Relaxed structures from a DFT study of these cases:
- a 2-atom Sb cluster on bare ZrN(100)
- a single Sb adatom on bare ZrN(100)
- a 3-atom Sb cluster on bare ZrN(100)
- a 4-atom Sb cluster on bare ZrN(100)
- a 5-atom Sb cluster on bare ZrN(100)
- a 6-atom Sb cluster on bare ZrN(100)

They can include metastable forms and reference structures, such as a clean host or a free molecule. Learned potentials proposed many of the starting structures, and made any amorphous part.

A slab (N52SbZr52), relaxed in r2SCAN+rVV10 with the first 52 atoms held:
105
Lattice="11.6696 0 0 0 11.6696 0 0 0 25.4" pbc="T T F"
N 0 0 2
Zr 2.244 0.449 2
N 4.488 0.898 2
Zr 6.732 1.346 2
N 8.977 1.795 2
Zr 11.221 2.244 2
N 1.795 2.693 2
Zr 4.04 3.142 2
N 6.284 3.591 2
Zr 8.528 4.04 2
N 10.772 4.488 2
Zr 1.346 4.937 2
N 3.591 5.386 2
Zr 5.835 5.835 2
N 8.079 6.284 2
Zr 10.323 6.732 2
N 0.898 7.181 2
Zr 3.142 7.63 2
N 5.386 8.079 2
Zr 7.63 8.528 2
N 9.874 8.977 2
Zr 0.449 9.425 2
N 2.693 9.874 2
Zr 4.937 10.323 2
N 7.181 10.772 2
Zr 9.425 11.221 2
Zr 0 0 4.289
N 2.244 0.449 4.289
Zr 4.488 0.898 4.289
N 6.732 1.346 4.289
Zr 8.977 1.795 4.289
N 11.221 2.244 4.289
Zr 1.795 2.693 4.289
N 4.04 3.142 4.289
Zr 6.284 3.591 4.289
N 8.528 4.04 4.289
Zr 10.772 4.488 4.289
N 1.346 4.937 4.289
Zr 3.591 5.386 4.289
N 5.835 5.835 4.289
Zr 8.079 6.284 4.289
N 10.323 6.732 4.289
Zr 0.898 7.181 4.289
N 3.142 7.63 4.289
Zr 5.386 8.079 4.289
N 7.63 8.528 4.289
Zr 9.874 8.977 4.289
N 0.449 9.425 4.289
Zr 2.693 9.874 4.289
N 4.937 10.323 4.289
Zr 7.181 10.772 4.289
N 9.425 11.221 4.289
N 0 0 6.603
Zr 2.245 0.447 6.578
N 4.487 0.901 6.601
Zr 6.732 1.348 6.577
N 8.976 1.8 6.605
Zr 11.222 2.245 6.578
N 1.8 2.694 6.605
Zr 4.042 3.147 6.578
Zr 8.523 4.042 6.578
N 10.768 4.487 6.601
Zr 1.348 4.938 6.577
Zr 5.835 5.835 6.552
Zr 10.322 6.732 6.577
N 0.901 7.183 6.601
Zr 3.147 7.627 6.578
Zr 7.627 8.523 6.578
N 9.87 8.976 6.605
Zr 0.447 9.425 6.578
N 2.694 9.87 6.605
Zr 4.938 10.322 6.577
N 7.183 10.768 6.601
Zr 9.425 11.222 6.578
N 6.282 3.597 6.656
N 3.597 5.388 6.656
N 8.073 6.282 6.656
N 5.388 8.073 6.656
N 5.835 5.835 8.744
Zr 0 0 8.777
Zr 4.484 0.883 8.773
Zr 8.987 1.791 8.776
Zr 1.791 2.682 8.776
Zr 10.787 4.484 8.773
Zr 0.883 7.186 8.773
Zr 9.879 8.987 8.776
Zr 2.682 9.879 8.776
Zr 7.186 10.787 8.773
N 2.239 0.449 8.926
N 6.734 1.353 8.937
N 11.22 2.239 8.926
N 4.032 3.131 8.871
Zr 6.294 3.53 8.855
N 8.538 4.033 8.871
N 1.353 4.935 8.937
Zr 3.53 5.376 8.855
Zr 8.139 6.294 8.855
N 10.316 6.734 8.937
N 3.131 7.637 8.871
Zr 5.376 8.139 8.855
N 7.637 8.538 8.871
N 0.449 9.431 8.926
N 4.935 10.316 8.937
N 9.431 11.22 8.926
Sb 5.835 5.835 10.921

A slab (N52SbZr52), relaxed in RPBE with the first 52 atoms held:
105
Lattice="11.6696 0 0 0 11.6696 0 0 0 25.4" pbc="T T F"
N 0 0 2
Zr 2.244 0.449 2
N 4.488 0.898 2
Zr 6.732 1.346 2
N 8.977 1.795 2
Zr 11.221 2.244 2
N 1.795 2.693 2
Zr 4.04 3.142 2
N 6.284 3.591 2
Zr 8.528 4.04 2
N 10.772 4.488 2
Zr 1.346 4.937 2
N 3.591 5.386 2
Zr 5.835 5.835 2
N 8.079 6.284 2
Zr 10.323 6.732 2
N 0.898 7.181 2
Zr 3.142 7.63 2
N 5.386 8.079 2
Zr 7.63 8.528 2
N 9.874 8.977 2
Zr 0.449 9.425 2
N 2.693 9.874 2
Zr 4.937 10.323 2
N 7.181 10.772 2
Zr 9.425 11.221 2
Zr 0 0 4.289
N 2.244 0.449 4.289
Zr 4.488 0.898 4.289
N 6.732 1.346 4.289
Zr 8.977 1.795 4.289
N 11.221 2.244 4.289
Zr 1.795 2.693 4.289
N 4.04 3.142 4.289
Zr 6.284 3.591 4.289
N 8.528 4.04 4.289
Zr 10.772 4.488 4.289
N 1.346 4.937 4.289
Zr 3.591 5.386 4.289
N 5.835 5.835 4.289
Zr 8.079 6.284 4.289
N 10.323 6.732 4.289
Zr 0.898 7.181 4.289
N 3.142 7.63 4.289
Zr 5.386 8.079 4.289
N 7.63 8.528 4.289
Zr 9.874 8.977 4.289
N 0.449 9.425 4.289
Zr 2.693 9.874 4.289
N 4.937 10.323 4.289
Zr 7.181 10.772 4.289
N 9.425 11.221 4.289
N 0 0 6.634
Zr 2.245 0.447 6.618
N 4.487 0.901 6.63
Zr 6.732 1.347 6.617
N 8.976 1.799 6.635
Zr 11.222 2.245 6.618
N 1.799 2.694 6.635
Zr 4.042 3.146 6.62
Zr 8.524 4.042 6.62
N 10.769 4.487 6.63
Zr 1.347 4.938 6.617
Zr 5.835 5.835 6.594
Zr 10.322 6.732 6.617
N 0.901 7.183 6.63
Zr 3.146 7.627 6.62
Zr 7.627 8.524 6.62
N 9.87 8.976 6.635
Zr 0.447 9.425 6.617
N 2.694 9.87 6.635
Zr 4.938 10.322 6.617
N 7.183 10.769 6.63
Zr 9.425 11.222 6.618
N 6.282 3.597 6.689
N 3.597 5.387 6.689
N 8.073 6.282 6.689
N 5.387 8.073 6.689
Zr 0 0 8.834
Zr 4.483 0.882 8.829
Zr 8.988 1.79 8.832
Zr 1.79 2.681 8.832
Zr 10.787 4.483 8.829
N 5.835 5.835 8.815
Zr 0.882 7.186 8.829
Zr 9.879 8.988 8.832
Zr 2.681 9.879 8.832
Zr 7.186 10.788 8.829
Zr 6.293 3.532 8.916
Zr 3.532 5.376 8.916
Zr 8.138 6.293 8.916
Zr 5.376 8.138 8.916
N 2.239 0.449 9.005
N 6.734 1.353 9.018
N 11.221 2.239 9.005
N 4.032 3.131 8.951
N 8.539 4.032 8.95
N 1.353 4.935 9.018
N 10.317 6.734 9.018
N 3.131 7.638 8.95
N 7.638 8.539 8.95
N 0.449 9.43 9.005
N 4.935 10.317 9.018
N 9.43 11.221 9.005
Sb 5.835 5.835 11.038

A slab (N52SbZr52), relaxed in PBEsol with the first 52 atoms held:
105
Lattice="11.6696 0 0 0 11.6696 0 0 0 25.4" pbc="T T F"
N 0 0 2
Zr 2.244 0.449 2
N 4.488 0.898 2
Zr 6.732 1.346 2
N 8.977 1.795 2
Zr 11.221 2.244 2
N 1.795 2.693 2
Zr 4.04 3.142 2
N 6.284 3.591 2
Zr 8.528 4.04 2
N 10.772 4.488 2
Zr 1.346 4.937 2
N 3.591 5.386 2
Zr 5.835 5.835 2
N 8.079 6.284 2
Zr 10.323 6.732 2
N 0.898 7.181 2
Zr 3.142 7.63 2
N 5.386 8.079 2
Zr 7.63 8.528 2
N 9.874 8.977 2
Zr 0.449 9.425 2
N 2.693 9.874 2
Zr 4.937 10.323 2
N 7.181 10.772 2
Zr 9.425 11.221 2
Zr 0 0 4.289
N 2.244 0.449 4.289
Zr 4.488 0.898 4.289
N 6.732 1.346 4.289
Zr 8.977 1.795 4.289
N 11.221 2.244 4.289
Zr 1.795 2.693 4.289
N 4.04 3.142 4.289
Zr 6.284 3.591 4.289
N 8.528 4.04 4.289
Zr 10.772 4.488 4.289
N 1.346 4.937 4.289
Zr 3.591 5.386 4.289
N 5.835 5.835 4.289
Zr 8.079 6.284 4.289
N 10.323 6.732 4.289
Zr 0.898 7.181 4.289
N 3.142 7.63 4.289
Zr 5.386 8.079 4.289
N 7.63 8.528 4.289
Zr 9.874 8.977 4.289
N 0.449 9.425 4.289
Zr 2.693 9.874 4.289
N 4.937 10.323 4.289
Zr 7.181 10.772 4.289
N 9.425 11.221 4.289
Zr 5.835 5.835 6.537
N 0 0 6.578
Zr 2.245 0.448 6.553
N 4.487 0.901 6.574
Zr 6.732 1.347 6.553
N 8.976 1.799 6.579
Zr 11.222 2.245 6.553
N 1.799 2.694 6.579
Zr 4.042 3.146 6.556
N 6.282 3.595 6.622
Zr 8.524 4.042 6.556
N 10.769 4.487 6.575
Zr 1.347 4.938 6.553
N 3.595 5.388 6.622
N 8.075 6.282 6.623
Zr 10.323 6.732 6.553
N 0.9 7.183 6.574
Zr 3.146 7.628 6.557
N 5.388 8.075 6.623
Zr 7.628 8.524 6.557
N 9.871 8.976 6.579
Zr 0.448 9.424 6.553
N 2.694 9.871 6.579
Zr 4.938 10.323 6.553
N 7.183 10.769 6.575
Zr 9.424 11.222 6.553
Zr 0 0 8.73
Zr 4.484 0.883 8.726
Zr 8.987 1.791 8.729
Zr 1.791 2.682 8.729
Zr 10.786 4.484 8.726
N 5.835 5.835 8.7
Zr 0.883 7.186 8.726
Zr 9.878 8.987 8.729
Zr 2.682 9.878 8.729
Zr 7.186 10.786 8.726
N 4.031 3.13 8.838
Zr 6.294 3.53 8.8
N 8.54 4.031 8.838
Zr 3.529 5.375 8.801
Zr 8.14 6.294 8.801
N 3.13 7.639 8.838
Zr 5.375 8.14 8.801
N 7.639 8.54 8.838
N 2.238 0.449 8.881
N 6.735 1.351 8.892
N 11.221 2.238 8.881
N 1.351 4.935 8.892
N 10.318 6.735 8.892
N 0.449 9.431 8.881
N 4.935 10.318 8.892
N 9.431 11.221 8.881
Sb 5.835 5.835 10.854

A slab (N52Sb2Zr52), relaxed in r2SCAN+rVV10 with the first 52 atoms held:
106
Lattice="11.6696 0 0 0 11.6696 0 0 0 25.4" pbc="T T F"
N 0 0 2
Zr 2.244 0.449 2
N 4.488 0.898 2
Zr 6.732 1.346 2
N 8.977 1.795 2
Zr 11.221 2.244 2
N 1.795 2.693 2
Zr 4.04 3.142 2
N 6.284 3.591 2
Zr 8.528 4.04 2
N 10.772 4.488 2
Zr 1.346 4.937 2
N 3.591 5.386 2
Zr 5.835 5.835 2
N 8.079 6.284 2
Zr 10.323 6.732 2
N 0.898 7.181 2
Zr 3.142 7.63 2
N 5.386 8.079 2
Zr 7.63 8.528 2
N 9.874 8.977 2
Zr 0.449 9.425 2
N 2.693 9.874 2
Zr 4.937 10.323 2
N 7.181 10.772 2
Zr 9.425 11.221 2
Zr 0 0 4.289
N 2.244 0.449 4.289
Zr 4.488 0.898 4.289
N 6.732 1.346 4.289
Zr 8.977 1.795 4.289
N 11.221 2.244 4.289
Zr 1.795 2.693 4.289
N 4.04 3.142 4.289
Zr 6.284 3.591 4.289
N 8.528 4.04 4.289
Zr 10.772 4.488 4.289
N 1.346 4.937 4.289
Zr 3.591 5.386 4.289
N 5.835 5.835 4.289
Zr 8.079 6.284 4.289
N 10.323 6.732 4.289
Zr 0.898 7.181 4.289
N 3.142 7.63 4.289
Zr 5.386 8.079 4.289
N 7.63 8.528 4.289
Zr 9.874 8.977 4.289
N 0.449 9.425 4.289
Zr 2.693 9.874 4.289
N 4.937 10.323 4.289
Zr 7.181 10.772 4.289
N 9.425 11.221 4.289
N 0.001 0.003 6.635
Zr 2.266 0.436 6.57
Zr 6.718 1.323 6.578
N 8.964 1.784 6.617
Zr 11.213 2.249 6.588
N 1.797 2.688 6.625
Zr 4.042 3.133 6.577
N 6.28 3.585 6.629
Zr 8.525 4.03 6.583
N 10.771 4.489 6.601
Zr 1.348 4.947 6.584
N 3.593 5.394 6.627
Zr 5.83 5.846 6.576
N 8.075 6.29 6.631
Zr 10.33 6.73 6.588
N 0.909 7.193 6.619
Zr 3.155 7.654 6.579
Zr 7.602 8.545 6.571
N 9.87 8.976 6.637
Zr 0.464 9.433 6.571
Zr 4.937 10.323 6.567
Zr 9.407 11.215 6.57
N 4.482 0.897 6.659
N 5.392 8.076 6.658
N 2.693 9.882 6.659
N 7.184 10.767 6.66
N 4.956 10.31 8.648
Zr 0.003 0.007 8.791
N 2.192 0.481 8.81
Zr 8.978 1.799 8.786
Zr 1.788 2.705 8.79
Zr 6.282 3.582 8.789
Zr 10.771 4.489 8.779
Zr 3.59 5.39 8.788
Zr 8.083 6.273 8.792
Zr 0.894 7.181 8.787
N 7.693 8.489 8.78
Zr 9.872 8.973 8.793
N 6.718 1.333 8.897
N 11.219 2.238 8.928
N 4.038 3.143 8.905
N 8.52 4.035 8.927
N 1.35 4.945 8.928
N 5.833 5.839 8.887
N 10.319 6.741 8.926
N 3.155 7.646 8.898
N 0.45 9.433 8.898
N 9.418 11.217 8.882
Zr 4.474 0.887 8.962
Zr 5.384 8.111 8.99
Zr 2.703 9.889 8.962
Zr 7.145 10.764 8.992
Sb 6.244 9.443 11.536
Sb 3.891 11.024 11.518

A slab (N52Sb2Zr52), relaxed in r2SCAN+rVV10 with the first 52 atoms held:
106
Lattice="11.6696 0 0 0 11.6696 0 0 0 25.4" pbc="T T F"
N 0 0 2
Zr 2.244 0.449 2
N 4.488 0.898 2
Zr 6.732 1.346 2
N 8.977 1.795 2
Zr 11.221 2.244 2
N 1.795 2.693 2
Zr 4.04 3.142 2
N 6.284 3.591 2
Zr 8.528 4.04 2
N 10.772 4.488 2
Zr 1.346 4.937 2
N 3.591 5.386 2
Zr 5.835 5.835 2
N 8.079 6.284 2
Zr 10.323 6.732 2
N 0.898 7.181 2
Zr 3.142 7.63 2
N 5.386 8.079 2
Zr 7.63 8.528 2
N 9.874 8.977 2
Zr 0.449 9.425 2
N 2.693 9.874 2
Zr 4.937 10.323 2
N 7.181 10.772 2
Zr 9.425 11.221 2
Zr 0 0 4.289
N 2.244 0.449 4.289
Zr 4.488 0.898 4.289
N 6.732 1.346 4.289
Zr 8.977 1.795 4.289
N 11.221 2.244 4.289
Zr 1.795 2.693 4.289
N 4.04 3.142 4.289
Zr 6.284 3.591 4.289
N 8.528 4.04 4.289
Zr 10.772 4.488 4.289
N 1.346 4.937 4.289
Zr 3.591 5.386 4.289
N 5.835 5.835 4.289
Zr 8.079 6.284 4.289
N 10.323 6.732 4.289
Zr 0.898 7.181 4.289
N 3.142 7.63 4.289
Zr 5.386 8.079 4.289
N 7.63 8.528 4.289
Zr 9.874 8.977 4.289
N 0.449 9.425 4.289
Zr 2.693 9.874 4.289
N 4.937 10.323 4.289
Zr 7.181 10.772 4.289
N 9.425 11.221 4.289
N 11.66 0.002 6.626
Zr 2.252 0.45 6.577
Zr 6.733 1.347 6.567
Zr 11.209 2.238 6.576
N 1.801 2.69 6.629
Zr 4.063 3.128 6.578
Zr 8.51 4.01 6.572
N 10.766 4.484 6.631
Zr 1.357 4.934 6.583
N 3.602 5.374 6.618
Zr 5.841 5.816 6.57
N 8.08 6.279 6.636
Zr 10.325 6.74 6.587
N 0.896 7.18 6.602
Zr 3.137 7.623 6.587
N 5.383 8.08 6.634
Zr 7.622 8.542 6.57
N 9.863 8.988 6.619
Zr 0.44 9.427 6.583
N 2.698 9.876 6.624
Zr 4.949 10.344 6.569
Zr 9.402 11.234 6.578
N 4.49 0.891 6.658
N 8.981 1.801 6.657
N 6.289 3.594 6.658
N 7.174 10.773 6.659
N 6.751 1.374 8.648
Zr 11.668 0 8.788
Zr 1.806 2.691 8.79
N 8.569 4.105 8.776
Zr 10.783 4.492 8.792
Zr 3.587 5.388 8.786
Zr 8.082 6.283 8.793
Zr 0.897 7.18 8.78
Zr 5.378 8.084 8.791
Zr 9.873 8.974 8.788
Zr 2.682 9.867 8.79
N 4.905 10.272 8.815
N 2.243 0.448 8.91
N 11.216 2.243 8.885
N 4.055 3.128 8.899
N 1.35 4.928 8.927
N 5.838 5.827 8.88
N 10.314 6.728 8.926
N 3.147 7.627 8.929
N 7.622 8.528 8.902
N 0.44 9.428 8.929
N 9.41 11.233 8.898
Zr 4.494 0.88 8.956
Zr 8.939 1.789 8.998
Zr 6.29 3.548 8.997
Zr 7.165 10.776 8.956
Sb 6.06 0.341 11.511
Sb 7.637 2.7 11.536

A slab (N52Sb2Zr52, net moment 1.8 μB), relaxed in r2SCAN+rVV10 with the first 52 atoms held:
106
Lattice="11.6696 0 0 0 11.6696 0 0 0 25.4" pbc="T T F"
N 0 0 2
Zr 2.244 0.449 2
N 4.488 0.898 2
Zr 6.732 1.346 2
N 8.977 1.795 2
Zr 11.221 2.244 2
N 1.795 2.693 2
Zr 4.04 3.142 2
N 6.284 3.591 2
Zr 8.528 4.04 2
N 10.772 4.488 2
Zr 1.346 4.937 2
N 3.591 5.386 2
Zr 5.835 5.835 2
N 8.079 6.284 2
Zr 10.323 6.732 2
N 0.898 7.181 2
Zr 3.142 7.63 2
N 5.386 8.079 2
Zr 7.63 8.528 2
N 9.874 8.977 2
Zr 0.449 9.425 2
N 2.693 9.874 2
Zr 4.937 10.323 2
N 7.181 10.772 2
Zr 9.425 11.221 2
Zr 0 0 4.289
N 2.244 0.449 4.289
Zr 4.488 0.898 4.289
N 6.732 1.346 4.289
Zr 8.977 1.795 4.289
N 11.221 2.244 4.289
Zr 1.795 2.693 4.289
N 4.04 3.142 4.289
Zr 6.284 3.591 4.289
N 8.528 4.04 4.289
Zr 10.772 4.488 4.289
N 1.346 4.937 4.289
Zr 3.591 5.386 4.289
N 5.835 5.835 4.289
Zr 8.079 6.284 4.289
N 10.323 6.732 4.289
Zr 0.898 7.181 4.289
N 3.142 7.63 4.289
Zr 5.386 8.079 4.289
N 7.63 8.528 4.289
Zr 9.874 8.977 4.289
N 0.449 9.425 4.289
Zr 2.693 9.874 4.289
N 4.937 10.323 4.289
Zr 7.181 10.772 4.289
N 9.425 11.221 4.289
Zr 7.63 8.528 6.526
Zr 2.243 0.445 6.586
N 4.492 0.89 6.615
Zr 6.737 1.344 6.582
N 8.978 1.789 6.615
Zr 11.217 2.245 6.586
N 1.795 2.693 6.606
Zr 4.043 3.141 6.586
N 6.282 3.598 6.615
Zr 8.524 4.042 6.582
N 10.768 4.496 6.615
Zr 1.347 4.941 6.586
N 3.598 5.39 6.615
Zr 5.841 5.845 6.577
Zr 10.313 6.739 6.578
N 0.891 7.18 6.615
Zr 3.145 7.634 6.582
Zr 0.446 9.421 6.582
N 2.7 9.876 6.615
Zr 4.947 10.316 6.577
Zr 9.419 11.211 6.578
N 11.662 11.666 6.615
N 8.079 6.285 6.662
N 5.388 8.079 6.662
N 9.873 8.977 6.661
N 7.181 10.771 6.662
N 7.633 8.528 8.613
Zr 0.004 -0.001 8.784
Zr 4.489 0.901 8.784
Zr 8.974 1.794 8.783
Zr 1.795 2.693 8.78
Zr 6.286 3.591 8.783
Zr 10.771 4.485 8.784
Zr 3.587 5.386 8.784
Zr 0.896 7.184 8.783
Zr 2.694 9.872 8.783
N 2.246 0.446 8.927
N 6.736 1.334 8.924
N 11.218 2.242 8.927
N 4.042 3.144 8.926
N 8.524 4.051 8.924
N 1.345 4.94 8.927
N 5.83 5.825 8.869
Zr 8.075 6.307 8.897
N 10.332 6.728 8.871
N 3.154 7.633 8.925
Zr 5.41 8.082 8.899
Zr 9.851 8.973 8.894
N 0.437 9.422 8.924
N 4.928 10.328 8.869
Zr 7.184 10.748 8.896
N 9.43 11.23 8.871
Sb 7.614 8.523 11.246
Sb 7.544 8.503 13.992

A slab (N52Sb2Zr52), relaxed in RPBE with the first 52 atoms held:
106
Lattice="11.6696 0 0 0 11.6696 0 0 0 25.4" pbc="T T F"
N 0 0 2
Zr 2.244 0.449 2
N 4.488 0.898 2
Zr 6.732 1.346 2
N 8.977 1.795 2
Zr 11.221 2.244 2
N 1.795 2.693 2
Zr 4.04 3.142 2
N 6.284 3.591 2
Zr 8.528 4.04 2
N 10.772 4.488 2
Zr 1.346 4.937 2
N 3.591 5.386 2
Zr 5.835 5.835 2
N 8.079 6.284 2
Zr 10.323 6.732 2
N 0.898 7.181 2
Zr 3.142 7.63 2
N 5.386 8.079 2
Zr 7.63 8.528 2
N 9.874 8.977 2
Zr 0.449 9.425 2
N 2.693 9.874 2
Zr 4.937 10.323 2
N 7.181 10.772 2
Zr 9.425 11.221 2
Zr 0 0 4.289
N 2.244 0.449 4.289
Zr 4.488 0.898 4.289
N 6.732 1.346 4.289
Zr 8.977 1.795 4.289
N 11.221 2.244 4.289
Zr 1.795 2.693 4.289
N 4.04 3.142 4.289
Zr 6.284 3.591 4.289
N 8.528 4.04 4.289
Zr 10.772 4.488 4.289
N 1.346 4.937 4.289
Zr 3.591 5.386 4.289
N 5.835 5.835 4.289
Zr 8.079 6.284 4.289
N 10.323 6.732 4.289
Zr 0.898 7.181 4.289
N 3.142 7.63 4.289
Zr 5.386 8.079 4.289
N 7.63 8.528 4.289
Zr 9.874 8.977 4.289
N 0.449 9.425 4.289
Zr 2.693 9.874 4.289
N 4.937 10.323 4.289
Zr 7.181 10.772 4.289
N 9.425 11.221 4.289
Zr 2.261 0.44 6.613
Zr 6.72 1.327 6.62
N 8.966 1.787 6.645
Zr 11.215 2.247 6.627
Zr 4.041 3.135 6.62
Zr 8.523 4.031 6.622
N 10.771 4.49 6.634
Zr 1.349 4.945 6.622
Zr 5.829 5.847 6.618
Zr 10.327 6.732 6.628
N 0.907 7.19 6.646
Zr 3.154 7.65 6.621
Zr 7.603 8.543 6.614
Zr 0.462 9.432 6.612
Zr 4.938 10.322 6.611
Zr 9.407 11.217 6.612
N 0.001 0.002 6.658
N 4.483 0.895 6.69
N 1.796 2.69 6.652
N 6.28 3.586 6.654
N 3.592 5.394 6.65
N 8.075 6.289 6.659
N 5.391 8.076 6.691
N 9.868 8.977 6.661
N 2.695 9.882 6.69
N 7.184 10.767 6.691
N 4.959 10.308 8.728
Zr 0.002 0.006 8.842
Zr 8.978 1.797 8.841
Zr 1.789 2.704 8.844
Zr 6.281 3.584 8.843
Zr 10.77 4.489 8.837
Zr 3.59 5.388 8.842
Zr 8.08 6.274 8.847
Zr 0.893 7.183 8.842
Zr 9.874 8.977 8.845
N 2.199 0.478 8.899
N 7.688 8.492 8.853
Zr 4.474 0.895 9.005
N 6.722 1.338 8.977
N 11.217 2.241 9.007
N 4.038 3.144 8.993
N 8.521 4.037 9.004
N 1.346 4.945 9.005
N 5.831 5.839 8.969
N 10.319 6.739 9.005
N 3.149 7.641 8.976
N 0.448 9.431 8.985
Zr 2.695 9.886 9.003
N 9.418 11.22 8.963
Zr 5.38 8.111 9.056
Zr 7.144 10.768 9.055
Sb 3.959 10.978 11.643
Sb 6.324 9.396 11.67

A slab (N52Sb2Zr52), relaxed in PBEsol with the first 52 atoms held:
106
Lattice="11.6696 0 0 0 11.6696 0 0 0 25.4" pbc="T T F"
N 0 0 2
Zr 2.244 0.449 2
N 4.488 0.898 2
Zr 6.732 1.346 2
N 8.977 1.795 2
Zr 11.221 2.244 2
N 1.795 2.693 2
Zr 4.04 3.142 2
N 6.284 3.591 2
Zr 8.528 4.04 2
N 10.772 4.488 2
Zr 1.346 4.937 2
N 3.591 5.386 2
Zr 5.835 5.835 2
N 8.079 6.284 2
Zr 10.323 6.732 2
N 0.898 7.181 2
Zr 3.142 7.63 2
N 5.386 8.079 2
Zr 7.63 8.528 2
N 9.874 8.977 2
Zr 0.449 9.425 2
N 2.693 9.874 2
Zr 4.937 10.323 2
N 7.181 10.772 2
Zr 9.425 11.221 2
Zr 0 0 4.289
N 2.244 0.449 4.289
Zr 4.488 0.898 4.289
N 6.732 1.346 4.289
Zr 8.977 1.795 4.289
N 11.221 2.244 4.289
Zr 1.795 2.693 4.289
N 4.04 3.142 4.289
Zr 6.284 3.591 4.289
N 8.528 4.04 4.289
Zr 10.772 4.488 4.289
N 1.346 4.937 4.289
Zr 3.591 5.386 4.289
N 5.835 5.835 4.289
Zr 8.079 6.284 4.289
N 10.323 6.732 4.289
Zr 0.898 7.181 4.289
N 3.142 7.63 4.289
Zr 5.386 8.079 4.289
N 7.63 8.528 4.289
Zr 9.874 8.977 4.289
N 0.449 9.425 4.289
Zr 2.693 9.874 4.289
N 4.937 10.323 4.289
Zr 7.181 10.772 4.289
N 9.425 11.221 4.289
Zr 4.934 10.325 6.542
N -0.001 0.002 6.594
Zr 2.258 0.441 6.558
N 4.485 0.896 6.617
Zr 6.724 1.331 6.559
N 8.97 1.789 6.587
Zr 11.217 2.246 6.559
N 1.796 2.69 6.589
Zr 4.041 3.137 6.555
N 6.282 3.59 6.592
Zr 8.525 4.034 6.556
N 10.771 4.49 6.578
Zr 1.345 4.941 6.557
N 3.59 5.393 6.59
Zr 5.827 5.847 6.554
N 8.072 6.29 6.601
Zr 10.324 6.734 6.561
N 0.903 7.187 6.587
Zr 3.151 7.645 6.558
N 5.386 8.074 6.628
Zr 7.596 8.549 6.564
N 9.866 8.978 6.599
Zr 0.457 9.431 6.552
N 2.696 9.879 6.617
N 7.184 10.772 6.628
Zr 9.409 11.218 6.552
N 4.975 10.299 8.642
Zr 0.009 0.006 8.737
Zr 8.979 1.797 8.735
Zr 1.792 2.697 8.739
Zr 6.284 3.583 8.736
Zr 10.77 4.489 8.731
Zr 3.59 5.385 8.736
Zr 8.075 6.28 8.748
Zr 0.895 7.183 8.736
N 7.708 8.478 8.747
Zr 9.874 8.981 8.746
N 2.212 0.471 8.831
Zr 4.479 0.911 8.842
N 5.829 5.831 8.845
Zr 2.681 9.877 8.841
N 9.426 11.227 8.841
N 6.732 1.353 8.86
N 11.218 2.243 8.881
N 4.037 3.147 8.879
N 8.522 4.039 8.879
N 1.343 4.943 8.879
N 10.318 6.737 8.88
N 3.136 7.625 8.858
Zr 5.36 8.118 8.918
N 0.446 9.431 8.874
Zr 7.13 10.782 8.918
Sb 4.326 10.73 11.338
Sb 6.628 9.195 11.421

A slab (N52Sb2Zr52, net moment 1.7 μB), relaxed in RPBE with the first 52 atoms held:
106
Lattice="11.6696 0 0 0 11.6696 0 0 0 25.4" pbc="T T F"
N 0 0 2
Zr 2.244 0.449 2
N 4.488 0.898 2
Zr 6.732 1.346 2
N 8.977 1.795 2
Zr 11.221 2.244 2
N 1.795 2.693 2
Zr 4.04 3.142 2
N 6.284 3.591 2
Zr 8.528 4.04 2
N 10.772 4.488 2
Zr 1.346 4.937 2
N 3.591 5.386 2
Zr 5.835 5.835 2
N 8.079 6.284 2
Zr 10.323 6.732 2
N 0.898 7.181 2
Zr 3.142 7.63 2
N 5.386 8.079 2
Zr 7.63 8.528 2
N 9.874 8.977 2
Zr 0.449 9.425 2
N 2.693 9.874 2
Zr 4.937 10.323 2
N 7.181 10.772 2
Zr 9.425 11.221 2
Zr 0 0 4.289
N 2.244 0.449 4.289
Zr 4.488 0.898 4.289
N 6.732 1.346 4.289
Zr 8.977 1.795 4.289
N 11.221 2.244 4.289
Zr 1.795 2.693 4.289
N 4.04 3.142 4.289
Zr 6.284 3.591 4.289
N 8.528 4.04 4.289
Zr 10.772 4.488 4.289
N 1.346 4.937 4.289
Zr 3.591 5.386 4.289
N 5.835 5.835 4.289
Zr 8.079 6.284 4.289
N 10.323 6.732 4.289
Zr 0.898 7.181 4.289
N 3.142 7.63 4.289
Zr 5.386 8.079 4.289
N 7.63 8.528 4.289
Zr 9.874 8.977 4.289
N 0.449 9.425 4.289
Zr 2.693 9.874 4.289
N 4.937 10.323 4.289
Zr 7.181 10.772 4.289
N 9.425 11.221 4.289
Zr 2.243 0.446 6.626
N 4.491 0.892 6.645
Zr 6.736 1.343 6.622
N 8.977 1.79 6.644
Zr 11.217 2.245 6.626
N 1.795 2.693 6.638
Zr 4.043 3.141 6.626
N 6.283 3.596 6.644
Zr 8.524 4.043 6.622
N 10.769 4.494 6.645
Zr 1.347 4.94 6.626
N 3.596 5.389 6.645
Zr 5.841 5.844 6.62
Zr 10.315 6.738 6.62
N 0.892 7.18 6.644
Zr 3.146 7.634 6.623
Zr 7.63 8.528 6.568
Zr 0.446 9.422 6.622
N 2.698 9.875 6.644
Zr 4.946 10.317 6.62
Zr 9.42 11.212 6.62
N 11.664 11.666 6.645
N 8.079 6.286 6.69
N 5.388 8.079 6.69
N 9.872 8.977 6.689
N 7.181 10.77 6.69
N 7.632 8.528 8.688
Zr 0.004 0 8.841
Zr 4.488 0.902 8.841
Zr 8.975 1.794 8.839
Zr 1.795 2.693 8.838
Zr 6.285 3.591 8.839
Zr 10.771 4.484 8.841
Zr 3.587 5.386 8.841
Zr 0.897 7.183 8.839
Zr 2.694 9.873 8.839
N 2.246 0.447 9.005
N 6.735 1.336 9.006
N 11.218 2.243 9.005
N 4.042 3.143 9.005
N 8.524 4.05 9.006
N 1.345 4.939 9.005
N 5.829 5.824 8.952
Zr 8.076 6.305 8.954
N 10.333 6.727 8.954
N 3.152 7.633 9.006
Zr 5.407 8.082 8.956
Zr 9.853 8.973 8.952
N 0.439 9.422 9.005
N 4.927 10.329 8.952
Zr 7.184 10.751 8.954
N 9.43 11.23 8.954
Sb 7.616 8.524 11.377
Sb 7.557 8.508 14.148
